Within r²SCAN+SOC, monoclinic Pd3 Se3 Te1 (space group Cm) (remark: doubtful: it includes the strain energy of another functional's geometry) is found to have an alloy formation enthalpy from the C2/m parent compounds Pd3Te4 and Pd3Se4 of 10.77 meV per atom.
Within rev-vdW-DF2, monoclinic Pd3 Se2 Te2 (space group Cm) (remark: doubtful: it includes the strain energy of another functional's geometry) is found to have an alloy formation enthalpy from the C2/m parent compounds Pd3Te4 and Pd3Se4 of 5.305 meV per atom.